DFT results

crystal & space group & system & method & remark & result \\
\hline
SrCaTi2O6 & I-42m & - & HSE06 hybrid DFT & - & calculated Eg 3.6 eV \\
ordered Sn0.5Si0.5O2 & No. 141 & - & DFT (PBE) & - & effective mass of electrons 0.28 m_e \\
PbSbAsO6 & No. 149 & - & r2SCAN meta-GGA & - & hole conductivity effective mass (directional harmonic mean) 0.636 m_e \\
CoAl2 & P-3m1 & at 4 GPa & optB88-vdW & - & D(E) averaged from about 0.2 eV below to about 0.2 eV above EF 0.613 states/eV per atom; average electron speed at the Fermi level 4.490 10⁵ m/s; DOS spin polarization near EF 0.35 %; max. atomic spin moment ms 0.361 μB \\
CdSnS3 & R32 & +1.5% shear strain between [0001] and [11-20] & DFT (PBEsol) & doubtful: the k-mesh, or the interpolation on it, may be too coarse & D(E) averaged from about 0.2 eV below to about 0.2 eV above EF 0.017 states/eV per atom \\
half-Heusler TbNiSb & - & - & DFT (PBEsol) & doubtful & formation energy from the elements -0.9 eV per atom \\
Sn2GeSe3 & No. 164 & - & DFT (PBE) & - & a 4.187 angstrom; c-axis length 10.30 angstrom; crystal density 5.810 g/cc; mean NN distance 2.943 angstrom \\
TiSiC2 & No. 160 & +1% biaxial strain in the (0001) plane & optB88-vdW & - & effective mass of electrons 0.78 m_e \\